Computed values

| Crystal | Space group | Theory | Result |
|---|---|---|---|
| ordered Sn₀.₇₅Ge₀.₂₅O₂ | Immm | GW (G₀W₀@r²SCAN) | calculated electronic band gap 3.37 eV |
| YIrBi | P-62m | r2SCAN | interband contribution to ε2 at 3 eV 19; interband contribution to ε2 at 5 eV 12 |
| Rh2InSn | P4/mmm | r2SCAN | average Rh Bader charge -0.67 e; average In Bader charge 0.72 e; average Sn Bader charge 0.62 e |
| Ca₂Ni₂Al₃ | C2/m | r2SCAN | optical absorption per unit volume of a small spherical particle in water between 400 and 700 nm 21 μm²/μm³; optical absorption per unit volume of a small spherical particle in water between 700 and 1350 nm 6.9 μm²/μm³ |
| Hg₂BrF₃ | C2/m | r²SCAN+rVV10 | energy above the convex hull 15 meV/atom; E_coh 2.30 eV/atom; D_calc 8.40 g/cm^3; DFT+SOC formation energy -1.349 eV/atom |
| TiSnS2 | R-3m | r2SCAN | electric field gradient Vzz at Ti -2.77 ×10²¹ V/m²; EFG asymmetry (Ti) 0.00; abs(CQ) for Ti 16.5 MHz; highest nuclear quadrupole resonance frequency of titanium 3.55 MHz; electric field gradient Vzz at Sn 15.5 ×10²¹ V/m²; EFG asymmetry (Sn) 0.00 |
| PaO(AsO₄) | C2/c | r²SCAN shifted to the HSE06 gap+SOC | refractive index in the long-wavelength limit 1.78; ion-clamped dielectric constant 3.18; n(589 nm) 1.81; static electronic birefringence 0.100; birefringence at 589 nm 0.108; Abbe number Vd 40 |
| UCdBi₂ | P4/mmm | r²SCAN+rVV10 | E_form -0.19 eV/atom |